{"compound": "Mg4Au2Ga", "space_group": "R-3m, no. 166", "method": "r²SCAN", "interband ε2 (3 eV)": 4.7, "interband ε2 (5 eV)": 3.6}
{"compound": "Cr5Ir", "space_group": "P4/mmm, no. 123", "method": "r²SCAN", "interband ε2 (0.5 eV)": 32, "interband ε2 (0.75 eV)": 22, "interband ε2 (1 eV)": 21, "interband ε2 (1.25 eV)": 25, "interband ε2 (1.5 eV)": 31, "interband ε2 (2 eV)": 31}
{"compound": "NbPt6Zn", "space_group": "P4/mmm, no. 123", "method": "r²SCAN", "interband ε2 (0.5 eV)": 17, "interband ε2 (0.75 eV)": 32, "interband ε2 (1 eV)": 50, "interband ε2 (1.25 eV)": 55, "interband ε2 (1.5 eV)": 40, "interband ε2 (2 eV)": 32}
{"compound": "ordered Hf2In0.5Al0.5", "space_group": "C2/m, no. 12", "method": "r²SCAN", "interband ε2 (3 eV)": 19, "interband ε2 (5 eV)": 7.7}
{"compound": "CaLa2Mg9", "space_group": "R-3m, no. 166", "method": "r²SCAN", "interband ε2 (3 eV)": 7.0, "interband ε2 (5 eV)": 2.7}
{"compound": "SrLa3Ir8", "space_group": "R3m, no. 160", "method": "r²SCAN", "interband ε2 (0.5 eV)": 65, "interband ε2 (0.75 eV)": 62, "interband ε2 (1 eV)": 54, "interband ε2 (1.25 eV)": 65, "interband ε2 (1.5 eV)": 57, "interband ε2 (2 eV)": 34}
{"compound": "CaNi4Ge2", "space_group": "P42/mnm", "method": "r²SCAN", "interband ε2 (3 eV)": 8.3, "interband ε2 (5 eV)": 5.5}
{"compound": "CsPtSn2", "space_group": "Cmcm, no. 63", "method": "r²SCAN", "interband ε2 (3 eV)": 8.2, "interband ε2 (5 eV)": 4.6}
{"compound": "La4PdAl12", "space_group": "Im-3m", "method": "r²SCAN", "interband ε2 (3 eV)": 17, "interband ε2 (5 eV)": 8.0}
{"compound": "CaMg7Ag5", "space_group": "Imm2", "method": "r²SCAN", "interband ε2 (3 eV)": 4.9, "interband ε2 (5 eV)": 2.7}
{"compound": "WMo2NiB3", "space_group": "Cmcm, no. 63", "method": "r²SCAN", "interband ε2 (0.5 eV)": 61, "interband ε2 (0.75 eV)": 61, "interband ε2 (1 eV)": 46, "interband ε2 (1.25 eV)": 35, "interband ε2 (1.5 eV)": 30, "interband ε2 (2 eV)": 28}
{"compound": "BaAg2Zn3", "space_group": "C2/m, no. 12", "method": "r²SCAN", "interband ε2 (3 eV)": 7.0, "interband ε2 (5 eV)": 3.4}
{"compound": "ZrNbCr4", "space_group": "F-43m", "method": "r²SCAN", "interband ε2 (3 eV)": 24, "interband ε2 (5 eV)": 12}
{"compound": "CrMn6Ge6", "space_group": "P6/mmm, no. 191", "method": "r²SCAN", "interband ε2 (3 eV)": 16, "interband ε2 (5 eV)": 12}
{"compound": "LaSc5In6", "space_group": "Immm, no. 71", "method": "r²SCAN", "interband ε2 (0.5 eV)": 30, "interband ε2 (0.75 eV)": 37, "interband ε2 (1 eV)": 45, "interband ε2 (1.25 eV)": 36, "interband ε2 (1.5 eV)": 30, "interband ε2 (2 eV)": 21}
{"compound": "MnCoRhSb", "space_group": "F-43m, no. 216", "method": "r²SCAN", "interband ε2 (0.5 eV)": 20, "interband ε2 (0.75 eV)": 5.0, "interband ε2 (1 eV)": 2.1, "interband ε2 (1.25 eV)": 2.8, "interband ε2 (1.5 eV)": 3.9, "interband ε2 (2 eV)": 12}
{"compound": "Y3PdCu3", "space_group": "Imm2, no. 44", "method": "r²SCAN", "interband ε2 (0.5 eV)": 75, "interband ε2 (0.75 eV)": 54, "interband ε2 (1 eV)": 46, "interband ε2 (1.25 eV)": 34, "interband ε2 (1.5 eV)": 21, "interband ε2 (2 eV)": 9.5}
{"compound": "VIrPtZn", "space_group": "P4mm", "method": "r²SCAN", "interband ε2 (3 eV)": 20, "interband ε2 (5 eV)": 8.9}
{"compound": "spinel Yb2FeS4", "method": "r²SCAN", "interband ε2 (0.5 eV)": 4.9, "interband ε2 (0.75 eV)": 6.6, "interband ε2 (1 eV)": 6.1, "interband ε2 (1.25 eV)": 2.7, "interband ε2 (1.5 eV)": 3.2, "interband ε2 (2 eV)": 4.1}
{"compound": "Mg3PdSn", "space_group": "Pmma, no. 51", "method": "r²SCAN", "interband ε2 (3 eV)": 10, "interband ε2 (5 eV)": 3.0}
{"compound": "YAgGe2", "space_group": "P21/m, no. 11", "method": "r²SCAN", "interband ε2 (0.5 eV)": 37, "interband ε2 (0.75 eV)": 35, "interband ε2 (1 eV)": 40, "interband ε2 (1.25 eV)": 35, "interband ε2 (1.5 eV)": 29, "interband ε2 (2 eV)": 24}
{"compound": "Ca2LaZn2", "space_group": "Cmcm, no. 63", "method": "r²SCAN", "interband ε2 (3 eV)": 6.1, "interband ε2 (5 eV)": 3.7}
{"compound": "Dy5S7", "space_group": "C2/m, no. 12", "method": "r²SCAN", "interband ε2 (0.5 eV)": 1.3, "interband ε2 (0.75 eV)": 3.7, "interband ε2 (1 eV)": 4.4, "interband ε2 (1.25 eV)": 3.4, "interband ε2 (1.5 eV)": 2.7, "interband ε2 (2 eV)": 1.2}
{"compound": "HfTa3Mn4", "space_group": "P4/mmm, no. 123", "method": "r²SCAN", "interband ε2 (0.5 eV)": 21, "interband ε2 (0.75 eV)": 15, "interband ε2 (1 eV)": 13, "interband ε2 (1.25 eV)": 12, "interband ε2 (1.5 eV)": 18, "interband ε2 (2 eV)": 32}
{"compound": "Zr5CAs3", "space_group": "P63/mcm, no. 193", "method": "r²SCAN", "interband ε2 (0.5 eV)": 67, "interband ε2 (0.75 eV)": 38, "interband ε2 (1 eV)": 37, "interband ε2 (1.25 eV)": 29, "interband ε2 (1.5 eV)": 28, "interband ε2 (2 eV)": 21}
{"compound": "HfFe4B", "space_group": "P6/mmm", "method": "r²SCAN", "interband ε2 (0.5 eV)": 68, "interband ε2 (0.75 eV)": 62, "interband ε2 (1 eV)": 44, "interband ε2 (1.25 eV)": 36, "interband ε2 (1.5 eV)": 29, "interband ε2 (2 eV)": 25}
{"compound": "AgZn3Ga", "space_group": "Cmcm, no. 63", "method": "r²SCAN", "interband ε2 (3 eV)": 12, "interband ε2 (5 eV)": 2.4}
{"compound": "TiNbRhAu", "space_group": "P4mm, no. 99", "method": "r²SCAN", "interband ε2 (0.5 eV)": 90, "interband ε2 (0.75 eV)": 61, "interband ε2 (1 eV)": 44, "interband ε2 (1.25 eV)": 34, "interband ε2 (1.5 eV)": 29, "interband ε2 (2 eV)": 22}
{"compound": "Ru3Rh", "space_group": "Pmmn, no. 59", "method": "r²SCAN", "interband ε2 (0.5 eV)": 105, "interband ε2 (0.75 eV)": 72, "interband ε2 (1 eV)": 48, "interband ε2 (1.25 eV)": 49, "interband ε2 (1.5 eV)": 51, "interband ε2 (2 eV)": 56}
{"compound": "Ta2Fe3Ge", "space_group": "P63/mmc, no. 194", "method": "r²SCAN", "interband ε2 (0.5 eV)": 71, "interband ε2 (0.75 eV)": 58, "interband ε2 (1 eV)": 54, "interband ε2 (1.25 eV)": 39, "interband ε2 (1.5 eV)": 30, "interband ε2 (2 eV)": 22}
{"compound": "MgGa4", "space_group": "Imma", "method": "r²SCAN", "interband ε2 (0.5 eV)": 177, "interband ε2 (0.75 eV)": 109, "interband ε2 (1 eV)": 79, "interband ε2 (1.25 eV)": 54, "interband ε2 (1.5 eV)": 38, "interband ε2 (2 eV)": 23}
{"compound": "BaPt2Au", "space_group": "R-3m, no. 166", "method": "r²SCAN", "interband ε2 (3 eV)": 6.8, "interband ε2 (5 eV)": 5.0}